formula, system, theory, remark, reaction energy for separately adsorbed reactants and products [eV]
the reaction SiH4* → SiH3* + H* on Mo(110) precovered with 2.9 (CH3)3CN per nm², 1.75 nm² cell, optB88-vdW//rev-vdW-DF2, not checked against measurements; it may split as it lands; an adsorbed state may be short-lived, -0.40
scission of surface-bound CH2CCH into surface-bound CH2C and CH on Ru(0001), -, optB88-vdW//rev-vdW-DF2, not checked against measurements, -0.54